Computed values

When beta-quartz SiO2 is calculated with GGA-PBEsol, the total-energy difference E − E_C2/c is -12.09 meV/atom.